La₆XeO₁₂ in R3̄ / r2SCAN+rVV10 / net moment: 0.00 μB per atom
sodium cadmium aluminum arsenide (NaCdAlAs₂) in Cmc2₁ / r2SCAN+rVV10 / net moment: 0.00 μB per atom
BaCH₄ in Pnma / r²SCAN / net moment: 0.00 μB per atom
Mg3CdTe4 in P-4m2 / HSEsol / net moment: 0.00 μB per atom
BeAl2SiP4 in I-42m / r²SCAN / net moment: 0.00 μB per atom
ZnGeP₂ (zinc germanium phosphide) in P4̄2c / r²SCAN / net moment: 0.00 μB per atom
ordered Hf₀.₂₅Zr₀.₇₅N in Pm3̄m / r²SCAN / net moment: 0.00 μB per atom
CsHf₆Si₆Sb₄Te₂ in I4/mmm / r2SCAN+rVV10 / net moment: 0.00 μB per atom
NaSr₂YMg₈N₈ in C2/m / r²SCAN / net moment: 0.00 μB per atom
MgCdAlSi2N5 in I-42d / HSE / net moment: 0.00 μB per atom
MgSiO₃ (magnesium metasilicate) in P1̄ / PBE0 / net moment: 0.00 μB per atom
Ag₁₆Cd₇MoSi₈Te₈Se₂₄ in Cm / r2SCAN+rVV10 / net moment: 0.00 μB per atom
zinc gallium tin arsenide (ZnGa₂SnAs₄) in I4̄2m / r²SCAN / net moment: 0.00 μB per atom
indium niobium oxide (InNbO₃) in P4mm / r2SCAN+rVV10 / net moment: 0.00 μB per atom
Ta₂O₅ (tantalum pentoxide) in P6₃/mmc / HSE / net moment: 0.00 μB per atom
sodium niobium nitride (NaNbN₂) in P2/c / HSE / net moment: 0.00 μB per atom
Mg₂OTe in P4/nmm / r²SCAN / net moment: 0.00 μB per atom
cobalt vanadium germanide (Co₂VGe) in Fm3̄m / r²SCAN / net moment: 0.75 μB per atom
K2Th2As3 in R-3m / rev-vdW-DF2 / net moment: 0.00 μB per atom
Sn₂GeO₆ in P4₂/mnm / r2SCAN+rVV10 / net moment: 0.00 μB per atom
vanadium sulfide (V₁₀S₂₁) in P1̄ / r2SCAN+rVV10 (remark: the magnetic order is undecided) / net moment: 0.52 μB per atom
Ba-Pb compound Ba₅Pb₃ in P6₃/mcm / r2SCAN+rVV10 / net moment: 0.18 μB per atom
(NO2)SbF6 in Cmmm / r2SCAN+rVV10 / net moment: 0.00 μB per atom
Th₃N₄ (thorium(IV) nitride) in I4̄3d / r²SCAN / net moment: 0.00 μB per atom